Computed values

PBEsol predicts that Ba3TaNbO8 (space group R3m) has a Ba3Nb2O8–Ba3Ta2O8 mixing energy (R-3m endmembers as reference) of 0.052 meV per atom.